Computed values

At the DFT-r2SCAN level, Sn$_{15}$Cu$_{48}$Cr (Fmm2) (remark: the magnetic order is undecided) shows a net magnetic moment μ of 0.0 μB/atom.

At the the study of adsorption in HSE06 (starting from r2SCAN's structures) level, a C15 W$_2$Hf(110) slab shows a HSE06-calculated nitrogen adsorption energy ΔE_N of -3.41 eV, a HSE06-calculated oxygen adsorption energy ΔE_O of -3.07 eV and an E$_{ads}$(N) − E$_{ads}$(O) (HSE06) of -0.345 eV.